First-principles data

| crystal | case | theory | remark | kB T² d ln k_des/dT for the gaseous product at 250 °C [eV] | log10 of the first-order rate constant for desorption of the gaseous product in s⁻¹ at 250 °C |
|---|---|---|---|---|---|
| Cl-covered m-HfO2(-111) (terminal: 2.3 nm⁻², bridging: 6.9 nm⁻²) | reaction Cl* + Hf(MeCp)2Me(OMe) → Me* + Hf(MeCp)2Cl(OMe) (Hf(MeCp)2Me(OMe) = methoxo(methyl)bis(methylcyclopentadienyl)hafnium), 1.31 nm² surface unit cell, gas-phase pressure of 10 Pa | transition-state theory on ωB97M-V//r2SCAN+rVV10 | not checked against measurements; includes the strain of a crowded layer | 0.69 | 11.3 |
| dehydrated surface of amorphous SiO2 bearing strained, exposed Si centers and 1.4 free OH groups per square nanometer | reaction O-H* + RuCp2 → O-Ru(C5H5)* + CpH (RuCp2 = bis(cyclopentadienyl)ruthenium), 1.45 nm² surface unit cell, gas-phase pressure of 10 Pa | transition-state theory on ωB97M-V//r2SCAN+rVV10 | not checked against measurements; one patch of a glass that a learned potential made; the slab has a lower form | 1.31 | 5.9 |